crystal; symmetry; method; remark; result
tetragonal As1 Cr1 O6 V1; No. 102; HSE06; -; theoretical electronic band gap 2.5 eV
orthorhombic Cu1 Ge1 Se3 Y1; No. 63; r2SCAN; -; "yttrium electric field gradient (Vzz) -1.82 ×10²¹ V/m²; η of the EFG at Y 0.17; copper electric field gradient (Vzz) 1.14 ×10²¹ V/m²; η of the EFG at Cu 0.13; Cu quadrupolar coupling constant CQ (absolute value) 6.07 MHz; highest nuclear quadrupole resonance frequency of copper 3.04 MHz"
trigonal Br6 Co1 Mg2; No. 162; r2SCAN+U+rVV10; -; valence-band separation Ev1 − Ev2 within the VBM spin channel 0.00 eV
hexagonal Nb1 Se4 W1; No. 187; r2SCAN+rVV10; -; "11 component of the elastic stiffness tensor in Voigt notation 175 GPa; 12 component of the elastic stiffness tensor in Voigt notation 48.6 GPa; 13 component of the elastic stiffness tensor in Voigt notation 10.6 GPa; 33 component of the elastic stiffness tensor in Voigt notation 50.3 GPa; 44 component of the elastic stiffness tensor in Voigt notation 12.0 GPa"
rhombohedral Co3 Sc2 Si1; No. 166; r2SCAN; -; "optical absorption per unit volume of a small spherical particle in water between 400 and 700 nm 17 μm²/μm³; optical absorption per unit volume of a small spherical particle in water between 700 and 1350 nm 4.3 μm²/μm³"
monoclinic Cl2 Eu1 H6 N2; No. 12; r2SCAN+rVV10 shifted to the HSE06 gap; -; "optical absorption edge at 1 μm⁻¹ (direct transitions only) 3.40 eV; theoretical blueshift of the absorption onset from the bandgap 0.57 eV; optical absorption edge at 10 μm⁻¹ (direct transitions only) 4.28 eV; absorption coefficient at 589 nm from direct transitions 0.00 per μm; photovoltaic efficiency limit of a 0.5 μm film from direct optical transitions 2.4 %"
La2Ni4ZnSb3; P-4m2; r2SCAN; -; density of states at the Fermi level 0.51 per eV per atom
Sc5TeSe5; C2/m; r2SCAN; metallic, and in good metals electrons carry most of the heat; "bulk modulus divided by modulus of rigidity 1.57; longitudinal wave velocity 5.09 km/s; transverse speed of sound 2.99 km/s; average sound velocity 3.31 km/s; Debye temperature θD 347 K; κL,min 0.76 W/m-K"
monoclinic Cu1 Pd2 Pt3; No. 15; r2SCAN; -; "Cu quadrupolar coupling constant CQ (absolute value) 2.76 MHz; highest nuclear quadrupole resonance frequency of copper 1.55 MHz"
monoclinic O3 Rh1 Y1; No. 15; r2SCAN; -; "formation energy relative to the convex hull 86 meV per atom; cohesive energy Ec 5.97 eV per atom; volumetric mass density 6.82 g cm⁻³"
tetragonal Mn8 N1; No. 139; r2SCAN; -; ΔHf -0.2 eV per atom
tetragonal Ag1 Cu1 Mg1; No. 129; r2SCAN; -; "unscreened Drude ħω_p 7.92 eV; smallest principal Drude plasma energy ħω_p 7.77 eV; lowest-energy plasmon 9.55 eV; −Re(ε)/Im(ε) at a wavelength of 633 nm 3.4; solar absorptance αs (opaque) 17 %; visible light transmission (VLT) through a 10 nm film 46 %"